Calculated properties

| Crystal | Space group | Case | Theory | Remark | Result |
|---|---|---|---|---|---|
| Mn2FeGa | F-43m | -3% biaxial strain in the (001) plane, other dimensions held | PET-OMat-S (machine-learned potential) | without LO-TO splitting | top zone-centre optical mode 294 1/cm |
| Au2InGaO4 | Pnnm | - | PBEsol | without LO-TO splitting | top zone-centre optical mode 672 1/cm |
| SrMgCd2Zn2 | P-3m1 | - | PET-OMAD-S (machine-learned potential) | - | elastic stiffness coefficient c44 22.53 GPa; Poisson's ratio (Voigt–Reuss–Hill average) 0.258; longitudinal sound speed in the polycrystalline material 3.695 km s⁻¹; transverse sound velocity v_t of the polycrystalline aggregate 2.110 km s⁻¹; elastic-constant Debye temperature T_D 247.1 K |
| La2InGa3Al4 | Amm2 | -0.8% strain applied along the [001] axis | HSE12s | - | calculated band-gap energy 0.00 eV |